Calculated properties

| compound | symmetry | theory | theoretical bandgap [eV] |
|---|---|---|---|
| rhombohedral Br6 Na3 Sc1 | R3 | HSE06 | 4.7 |